Computed values

α-cristobalite SiO2(101) with 4.9 single silanols per nm², etch step (*O)3ZrF + HCl(g) → (*O)2ZrClF···*OH (HCl adding across the Zr-O back bond; Zr in place of the reacting Si atom), 1.63 nm² cell by RPBE//r2SCAN+rVV10 (remark: r2SCAN+rVV10 missed its lab check on barriers) → E(TS) − E(separated reactants) 0.28 eV, reverse barrier 0.41 eV
a-Si3N4 surface bearing 4.3 NH2 groups and 4.3 NH groups per nm², reaction N-H* + Ru(cymene)(chd) → N-Ru(cymene)(chd·H)* (Ru(cymene)(chd) = (1,3-cyclohexadiene)(p-cymene)ruthenium) at a full inhibitor layer of acetic acid (bound by AcOH + NH2* → C2H3O2* + NH3; 4.3 per nm²), less one molecule per cell,, surface cell area 1.16 nm² by ωB97M-V//r2SCAN+rVV10 (remark: not checked against measurements; a spectator ligand has slipped on or left its metal; an unconfirmed saddle; its edge-sharing tetrahedra may be unusually reactive; one patch of a glass that a learned potential made; the slab has a lower form) → apparent barrier (transition state vs. separated reactants) 1.40 eV, energy barrier with respect to the adsorbed state 2.67 eV, shift of the transition-state energy by the inhibitor, inhibited less uninhibited surface, each at its best site 0.47 eV
bare W(110) slab, reaction MoCl5 → MoCl4* + Cl* at a full inhibitor layer of acetic acid (bound by AcOH → C2H3O2* + ½ H2; 7.4 per nm²), surface cell area 1.48 nm² by r2SCAN+rVV10 (remark: not checked against measurements; from a constrained structure, not a true saddle; the inhibitors move aside, over an unknown barrier) → apparent barrier (transition state vs. separated reactants) 2.01 eV, shift of the transition-state energy by the inhibitor, inhibited less uninhibited surface, each at its best site 8.77 eV
bare Ru(0001) slab, reaction [C6H17N2Si]* + HfCpCl3 → Cl* + [C6H17N2Si]Hf(C5H5)Cl2* (HfCpCl3 = trichloro(cyclopentadienyl)hafnium) at a full inhibitor layer of bis(dimethylamino)dimethylsilane (bound by SiMe2(NMe2)2 → SiC6H17N2* + ½ H2; 1.9 per nm²), surface cell area 1.57 nm² by rev-vdW-DF2//r2SCAN+rVV10 (remark: not checked against measurements; from a constrained structure, not a true saddle) → apparent barrier (transition state vs. separated reactants) 0.82 eV, energy barrier with respect to the adsorbed state 1.33 eV